We ran GGA-PBEsol on Mg2 Pb1 S4 Sn1 (space group P2/m) and found that its harmonic mean of the directional hole effective masses is 0.320 mₑ, its Hill shear modulus is 35.17 GPa, its modulus of elasticity (Hill average) is 90.09 GPa, its Voigt-Reuss-Hill Poisson ratio ν_VRH is 0.281 and its longitudinal acoustic velocity (polycrystalline average) is 4.840 km/s. We ran HISS on Al2 Nb1 Pt1 (space group P4/mmm) (-1.5% [001] uniaxial strain) and found that its volume per atom is 15.3 Å^3/atom. When ZrNbTa2Ge2 (space group P4mm) is calculated with PET-OMAD-S (machine-learned potential), the E_f is -0.53 eV per atom. When Co3 Cs1 K2 Se6 (space group C2/m) is calculated with HSE, the E_f is -0.67 eV per atom. We ran PET-OMat-S (machine-learned potential) on Ba1 Ge1 Pd1 Si2 (space group Fmm2) and found that its highest zone-center phonon frequency of the computed cell is 315.8 cm^-1 and its ΔH_mix relative to BaPdSi3 (I4mm) and BaPdGe3 (I4mm) is 3.067 meV per atom. When In1 P1 S3 Se1 (space group P1) (-1.5% [001] uniaxial strain) is calculated with GW (G₀W₀@HSE06), the calculated bandgap energy is 3.73 eV. We ran mBEEF on BaPt2Li4 (space group I4/mmm) and found that its E_f is -0.41 eV per atom. We ran rSCAN on zinc-blende aluminium arsenide (+0.75% isotropic strain within the (110) plane) and found that its strain energy is 1.254 meV per atom and its ⟨σ∥⟩ (tension positive) is 1.206 GPa. When Cu1 Rh3 (space group P4/mmm) is calculated with GGA-PBEsol, the E_f is 0.05 eV per atom. We ran optB88-vdW on Au5 Sc1 (space group P-62m) and found that its volume per atom is 18.5 Å^3/atom. When Fe1 Nb2 V3 (space group R-3m) is calculated with r²SCAN, the electronic density of states near the Fermi level (within about 0.2 eV) is 0.823 states/eV per atom. We ran PET-OMat-S+D3(BJ) (machine-learned potential) on In3GaAlN5 (space group Cm) and found that its frequency of the lowest Γ-point optical mode (negative values denote imaginary frequencies) is 85.08 cm^-1.